DFT results

crystal  space group  functional  ΔE$_{mix}$ vs. Fm$\bar{3}$m KF and Fm$\bar{3}$m RbF [meV/atom]
monoclinic Rb$_5$KF$_6$  C2/m, #12  DFT (r2SCAN)  3.660